ferroelectric orthorhombic hafnium oxide, pair made of Sr on the Hf site and Ta on the Hf site, spin-1/2 center with charge -2 and roughly C1 symmetry
functional: r²SCAN on HSE06 geometries
remark: the electron may be partly the host's own
spin population summed over all Hf atoms: 0.08 electrons
spin population summed over all O atoms: 0.23 electrons
spin population summed over all Sr atoms: 0.00 electrons
spin population summed over all Ta atoms: 0.68 electrons